| Crystal | System | Functional | Remark | Result |
|---|---|---|---|---|
| GaN(10-10), with one F on each top Ga and one H on each top N | etch step *Ga + *NH + HF(g) + NH3(g) → *Ga-F + *NH-H + NH3(g) (HF splitting its H-F bond over Ga and NH, with NH3 as the proton's relay), 0.99 nm² cell | HSE06-D3(BJ)//r²SCAN+rVV10 | the saddle covers only a later part of the step | calculated energy gap Eg of the thin slab with its surface states at the transition state 3.85 eV |
| a-Ga-Zn-O (cation ratio Ga:Zn = 1:1) | Ga atom (bonded to 4 O at 1.79 to 1.88 Å), pristine, quenched model 4 | LAK on r²SCAN geometries | such values missed their lab check; a learned potential made the glass | ⁷¹Ga C_Q 14.9 MHz |